Cd₄Si₃GeP₄As₄ [P1] by hybrid DFT (HSE06) => enthalpy of mixing ΔH_mix from the Cc end members CdSiPAs and CdGePAs 0.911 meV/atom
Cd₄SiGe₃P₄As₄ [P1] by DFT (LDA) (remark: doubtful: it includes the strain energy of another functional's geometry) => enthalpy of mixing ΔH_mix from the Cc end members CdSiPAs and CdGePAs 0.416 meV/atom